DFT results

formula; space group; functional; n(0); ε_∞; real refractive index (589 nm); birefringence Δn at long wavelengths; double refraction for 589 nm light; Abbe number V_d
RbFr5H6; No. 12; r2SCAN+rVV10 shifted to the HSE06 gap; 1.78; 3.18; 1.86; 0.001; 0.001; 10